Calculated properties

Task: estimate the HISS result for O interstitial near the amorphous HfO2/amorphous In3GaZn2O8 interface (5.4 Å from interface 2 in a-In3GaZn2O8, bonded to 2 O for q = +2 and to 2 In + 1 Zn for q = -2) (remark: one site in one model; a metastable level in HSE06; includes a wider rearrangement of the stack; the defect moves or rebonds away from this site; not converged with the cell's size; its depth differs with its charge; the same calculation in HSE06 missed its lab check).
Answer: 0/-1 CTL referenced to the VBM of amorphous In3GaZn2O8 2.18 eV and -1/-2 CTL referenced to the VBM of amorphous In3GaZn2O8 1.28 eV